Simulation summary

| crystal | functional | remark | length of the breaking Hf-N bond in the transition state [Å] | imaginary frequency of the transition state (magnitude, rigid slab) [cm^-1] | Q_ads^TS (Bader, net) [e] | change in forward activation energy on including zero-point energy [eV] |
|---|---|---|---|---|---|---|
| the reaction HfCp2(NH)Cl* → HfCp2Cl* + NH* on Hf/N-terminated HfN(100) | rev-vdW-DF2 | a lower path, on which other bonds change too, may exist; the barrier may be too low, as DFT didn't follow the whole path; the barrier may be far too high, as the path may not begin at the reactant's lowest pose | 3.16 | 49 | -1.47 | 0.01 |